First-principles data

r2SCAN-D4/SMD//B3LYP-D4 run on NH2O⁻(aq) cleavage of the Si-B linkage in SiH2(OH)-BH3⁻, a cluster representing boron-doped silicon, adduct-free direct pathway, 1 M etchant, 3 added explicit waters (remark: this method missed its lab check; the change with temperature is unreliable; continuum solvation is poor at so high a charge) finished: base-10 logarithm of the per-bond Eyring rate in s⁻¹ at 80 °C and an etchant concentration of 1 mol L⁻¹ = -3.5
RPBE on r2SCAN geometries run on chlorinated monoclinic-phase HfO2(-111), 2.3 nm⁻² terminal Cl plus 6.9 nm⁻² bridging Cl, recoil ejection of O from the surface, oxygen at a depth of 2.20 Å from the slab's highest atom, attached through 3 O–Hf bonds, recoiling perpendicularly outward, 0 K, 1.31 nm² cell (remark: not checked against measurements) finished: energy to remove a neutral O atom to infinity without relaxation = 8.32 eV
r2SCAN ΔSCF on r2SCAN+rVV10 geometries run on clean Ge(100)-p(2×2) surface with asymmetric dimers, Si atom (bonded to O and 3 C) of intact adsorbed SiMe3(OMe), at a coverage of 0.78/nm² (remark: its lab check passed, but had no case like this) finished: Si 2p3/2 binding energy (referenced to the vacuum level of the adsorbate-free surface, calibrated to one measured line) = 106.53 eV
harmonic transition-state theory on r2SCAN+rVV10//rev-vdW-DF2 run on reaction cyclo[CH(SiI)CHCHCHCH]* → cyclo[CH(Si)CHCHCHCH]* + I* on Ni/Si-terminated NiSi(010) (axes b < a < c) (remark: the same calculation in rev-vdW-DF2 missed its lab check on barriers; the saddle has no imaginary mode on a rigid slab) finished: log10 k_fwd (s⁻¹) at 200 °C = 8.6, log10 k_fwd (s⁻¹) at 300 °C = 9.3, log10 k_fwd (s⁻¹) at 400 °C = 9.8, log₁₀(k_−1/s⁻¹), reverse step, per site with θ = 1 for each reacting adsorbate, T = 300 °C = 7.9
DD-RSH-CAM run on ordered Mg0.5Zn0.5Se (space group P-4m2, #115), zinc-site lead, ordered phase of the alloy (remark: spin-orbit coupling matters here, and is left out) finished: E(+2/+1) - E_VBM = 1.02 eV, E_CBM - E(+2/+1) = 2.74 eV, E(+1/0) - E_VBM = 1.53 eV, E_CBM - E(+1/0) = 2.22 eV
CCSD(T)//ωB97X-D3(BJ) run on dipolar dissociation (DD) channel e⁻ + ZrCl3(NCO) → [NCO]⁻ + [ZrCl3]⁺ + e⁻ (gas phase) (remark: not checked against measurements) finished: thermochemical threshold at 0 K = 9.37 eV
RPBE-D3(0) on r2SCAN+rVV10 geometries run on one Si atom on free-standing graphene with a six-atom hole (one ring) whose 6 rim atoms are replaced by O (remark: barely checked against measurements) finished: adsorption energy at the most favorable site (isolated-atom reference, positive if exothermic) = 2.49 eV
r2SCAN+rVV10 run on SrTiO3 (amorphous), reaction Ti-O + HF → Ti-F + H-O of one molecule with one Ti-O bond, 1.79 Å Ti–O bond, the one site taken for a low TS, attacked Ti neighbours 5 O, leaving O neighbours 2 Ti and 1 Sr, 106° and 157° to the bond, FS (remark: a learned potential made the glass; other bonds change too; the molecule falls apart with no barrier; the attacked bond doesn't fully break) finished: distance of the departing oxygen atom from the attacked titanium atom = 2.01 angstrom, distance of the molecule's fluorine atom from the attacked titanium atom = 2.06 angstrom, distance between the F of the molecule and the transferred H = 2.31 angstrom, distance between the leaving O and the transferred H = 1.00 angstrom
PBE0-D3(BJ) on r2SCAN+rVV10 geometries run on InGaZnO4 (amorphous), reaction Ga-O + HBr → Ga-Br + H-O of one molecule with one Ga-O bond, for cleavage of one 1.91 Å bond chosen for its low final-state energy, with attack on Ga bound to 5 O and the leaving O bridging 3 Ga at 125° and 131° to the cleaved bond (remark: a learned potential made the glass) finished: calculated supercell bandgap at the Γ point prior to insertion of the molecule = 3.42 eV
dielectric-dependent r2SCAN hybrid on r2SCAN geometries run on AlN (space group P63mc), interstitial C at the threading edge (a-type) dislocation, Burgers vector 1/3⟨11-20⟩, line along [0001], glide plane (1-100), core structure: 4 ring, one defect per 10.0 Å of line (remark: the same calculation in r2SCAN missed its lab check in Si; the clean core has a lower form, which was corrected for; the core shifts or is rebuilt, so it depends on the defects' spacing) finished: segregation energy to the dislocation for charge state 0, sign chosen so that positive means attraction = 4.68 eV
harmonic transition-state theory on r2SCAN+rVV10//rev-vdW-DF2 run on dissociation of adsorbed Ru(CH2CHCHCH2)(CO)3 into adsorbed Ru(CH2CHCHCH)(CO)3 and H on CH2CHCHCH2-precovered Ru(0001) (1.9 CH2CHCHCH2 per nm²), in-plane cell area 1.59 nm² (remark: the same calculation in rev-vdW-DF2 missed its lab check on clean surfaces' barriers; a ligand is bound by another atom than usual; may be too fast, as any rise to the separated fragments isn't counted) finished: log10 k_fwd (s⁻¹) at 200 °C = 11.2, log10 k_fwd (s⁻¹) at 300 °C = 11.5, log10 k_fwd (s⁻¹) at 400 °C = 11.8
transition-state theory on RPBE with r2SCAN+rVV10's prefactor run on one Au adatom at the A step of Os(0001), the step with a square microfacet (remark: the same calculation in r2SCAN+rVV10 missed its lab check on barriers; only a scale, as the barrier is under 3 kT) finished: downhill hop rate across the step edge, per path, 25 °C = 1.9e+11 s⁻¹, downhill hop rate across the step edge, per path, 100 °C = 2.8e+11 s⁻¹, downhill hop rate across the step edge, per path, 250 °C = 4.1e+11 s⁻¹, downhill hop rate across the step edge, per path, 400 °C = 5.2e+11 s⁻¹
ωB97X-D3(BJ) run on SnCl2 + CH3SH → Sn(CH3S)Cl + HCl TS (protolysis, gas phase), singlet pathway finished: r(H–Cl) for the bond being formed = 1.40 angstrom, forming-bond H-Cl Mayer BO = 0.69
optB88-vdW//rev-vdW-DF2 run on reaction 3 Hf(N(CH3)2)4(g) + 4 NH3(g) → Hf3N4(s) + 12 CH3NCH2(g) + 12 H2(g) (remark: this method missed its lab check, putting depositions too far uphill) finished: ΔEel for the reaction = 11.32 eV, reaction Gibbs energy at 200 °C with all gaseous species at partial pressures of 1 bar = -2.38 eV, reaction Gibbs energy at 300 °C with all gaseous species at partial pressures of 1 bar = -4.57 eV, reaction Gibbs energy at 400 °C with all gaseous species at partial pressures of 1 bar = -6.78 eV
r2SCAN run on ordered Hf0.5Zr0.5O2 (space group Pc, #7), pair made of oxygen-site carbon and hafnium-site gallium, polar orthorhombic phase, Hf and Zr in alternate (001) planes, charge +3, at a 3-fold site of O, C1 symmetry, local vibrational mode: the 2nd highest of 4 (remark: the structure may be metastable in r2SCAN) finished: fraction of the mode's kinetic energy localized on the defect's C atom = 0.64, squared amplitude of the normalised mass-weighted eigenvector on one O atom at a distance of 1.40 Å from the defect C = 0.20, squared amplitude of the normalised mass-weighted eigenvector on one O atom at a distance of 1.43 Å from the defect C = 0.06
optB86b-vdW on r2SCAN geometries run on ZrSi2 (zirconium disilicide) (space group Cmcm, #63), vacancy-assisted aluminum migration, on Si's site, paired with a Si vacancy, axes c < a < b (remark: the same calculation in r2SCAN missed its lab check) finished: extrinsic diffusion activation energy (fixed vacancy concentration) = 1.20 eV
DD-RSH-CAM run on tetragonal PbTiO3 (space group P4mm), Mo on Pb's site (remark: a further charge may be stable) finished: highest stable charge state = 4 e
HSE06 (relaxed in HSE06) run on H_O in a-InSnO (In:Sn = 9:1) (remark: a learned potential made the glass; not checked against measurements; the RPA puts such levels lower in energy; some of its traps are shallow in r2SCAN, and may ionise in a larger cell; leaves out sites that trap nothing; at some sites another trap is over 1 eV lower) finished: spread (1σ) of the +1/-1 defect transition level over sites = 0.46 eV, standard deviation of the (+1/-1) charge transition level over sites, after any downhill hop in each charge state = 0.52 eV
DD-r2SCAN run on rutile TiO2 (space group P42/mnm), Mn on Ti's site, net spin 3 μB at charge 0 and 4 μB at charge -1 (remark: depends on the cell's size; the host also self-traps holes; such values missed their lab check) finished: spectral width of the emission at T = 0 K (h⁺ capture, initial q = -1) = 0.50 eV
r2SCAN run on As on Ga's site with added H near the interface of Al2O3 on cation-terminated In0.5Ga0.5As(001), depth 3.1 Å in In0.5Ga0.5As from interface 1, upper cation-terminated In0.5Ga0.5As(001)/Al2O3 interface (remark: one site in one model; the passivant doesn't stay bonded at the defect; not checked against measurements) finished: dissociation energy for release of a free H atom, defect charge q = +1 in both initial and final states = 2.10 eV, energy released on binding a free H atom when EF lies at the top of the In0.5Ga0.5As valence band = 2.10 eV, binding energy relative to an isolated H atom with the Fermi level at midgap of In0.5Ga0.5As (positive = bound) = 2.10 eV, energy released on binding a free H atom with the Fermi level at the bottom of the In0.5Ga0.5As conduction band = 2.10 eV
r2SCAN+rVV10 with HSE06 band edges run on Bi3SbTe6 (space group R-3m, #166), tungsten at an interstitial site, ordered phase of the alloy (remark: a lower state may be missing; a charge may not be stable; this method missed its lab check on levels) finished: zero-phonon line for electron capture in charge state +3 = 0.36 eV, reorganisation energy λ for electron capture by a centre of charge +3 = 0.37 eV, mean energy of the phonons coupled to electron capture by a center of charge +3 = 5 meV, lower limit of the Huang-Rhys parameter for electron capture at q = +3 = 81.0, classical electron capture barrier for charge state +3 = 0.00 eV
rev-vdW-DF2 on r2SCAN+rVV10 geometries run on GeS2 (amorphous), reaction Ge-S + NH3 → Ge-NH2 + H-S of one molecule with one Ge-S bond, site selected as typical, Ge–S distance 2.23 Å, first shell of 4 S for the attacked Ge and 2 Ge for the leaving S, Ge–S–Ge = 109° (remark: the same calculation in r2SCAN+rVV10 missed its lab check on reaction energies; a learned potential made the glass; other bonds change too) finished: reaction energy relative to the gas-phase molecule and the pristine glass (negative = exothermic) = 0.49 eV
r2SCAN run on zinc-blende InP (space group F-43m), Ga on P's site, charge +4 finished: average Bader charge of 3 In atoms 2.8 Å from the defect center = 0.76 e, average Bader charge of 3 P atoms 3.3 Å from the defect center = -0.90 e, Bader atomic charge at a single In site (distance to defect centre: 4.1 Å) = 0.78 e, average Bader charge of 3 In atoms 4.2 Å from the defect center = 0.84 e, average Bader charge of 5 P atoms 4.4 Å from the defect center = -0.80 e
HSE06 run on cubic boron nitride, pair made of boron-site carbon and nitrogen-site carbon, charge +1, spin 1/2, about Cs symmetry, nucleus: N with 4 B at 1.55 to 1.59 Å, 2.52 Å from the atom with the most spin, mean of 2 alike finished: ¹⁴N principal hyperfine coupling constant (smallest in magnitude) = 1.78 MHz, nitrogen-14 hyperfine interaction tensor eigenvalue with the middle absolute value = 1.82 MHz, largest-magnitude principal component of the nitrogen-14 hyperfine interaction = 12.6 MHz, core spin-polarisation contribution to the ¹⁴N Fermi contact term = -3.50 MHz